Formula  Symmetry  Method  Remark  Alloy formation enthalpy from the F-43m parent compounds GaSb and GaP [meV atom⁻¹]
Ga4Sb3P  P-43m  SCAN  doubtful: it includes the strain energy of another functional's geometry  53.26
Ga2SbP  P-4m2  SCAN  doubtful: it includes the strain energy of another functional's geometry  80.63